With hybrid DFT (HSE06), we obtain for calcium potassium iodide (CaK$_{2}$I$_{4}$) (C2/m) (on the lattice of CaTl2I4) (remark: doubtful) an electron band mass of 0.64 m_e.
Calculations on zinc indium sulfide (Zn$_{5}$In$_{2}$S$_{8}$) (I$\bar{4}$m2) with DFT (r2SCAN) yield an electron band mass of 0.20 m_e.
With DFT (r2SCAN), we obtain for silver aluminum disulfide (R$\bar{3}$m) (remark: doubtful) an electron band mass of 0.42 m_e.
Calculations on calcium scandium tantalum oxide (Ca$_{2}$ScTaO$_{6}$) (P4/mmm) with mBJ (remark: doubtful) yield an electron band mass of 0.55 m_e.
Calculations on a two-dimensional crystal of Hg$_{6}$TeS$_{3}$Se$_{2}$ (+1.6% biaxial strain in its plane) with DFT-PBEsol yield an electron band mass of 0.21 m_e.
Calculations on Al$_{2}$GeSe (I$\bar{4}$2d) (-2.4% biaxial strain in the (001) plane, other dimensions held) with optB88-vdW yield an electron band mass of 0.35 m_e.
With SCAN+rVV10, we obtain for C$_{2}$H$_{6}$Hg (P2$_{1}$/c) an electron band mass of 0.85 m_e.
With DFT-PBEsol, we obtain for barium magnesium sulfide (Ba$_{2}$MgS$_{3}$) (P$\bar{3}$m1) an electron band mass of 0.43 m_e.
Calculations on K$_{2}$SI$_{3}$Br$_{3}$ (Fmm2) (+0.8% biaxial strain in the (001) plane) with DFT (r2SCAN) yield an electron band mass of 0.28 m_e.
Calculations on C$_{16}$H$_{12}$N$_{2}$O$_{8}$PtS$_{4}$ (P$\bar{1}$) with r²SCAN+rVV10 yield an electron band mass of 1.34 m_e.
Calculations on SnGeO$_{3}$ (R$\bar{3}$) (-1% uniaxial strain along [11-20]) with r²SCAN+rVV10 (remark: doubtful) yield an electron band mass of 0.86 m_e.
Calculations on LuInOSe2 (P4/nmm) with PBEsol+D3(BJ) yield an electron band mass of 0.11 m_e.
With HSE06+D3(BJ), we obtain for monoclinic C3H5AuFN (P21/m) (remark: doubtful) an electron band mass of 1.58 m_e.
With DFT (r2SCAN), we obtain for strontium manganese oxide (Sr$_{2}$MnO$_{3}$) (C2/c) (+1% biaxial strain in the (001) plane) (remark: not the ground state) an electron band mass of 0.40 m_e.
With DFT (LDA), we obtain for potassium barium antimonide (KBaSb) (F$\bar{4}$3m) an electron band mass of 0.23 m_e.
Calculations on double perovskite Ca$_{2}$LaNbO$_{6}$ (-1% uniaxial strain along [001]) with DFT-PBEsol yield an electron band mass of 1.11 m_e.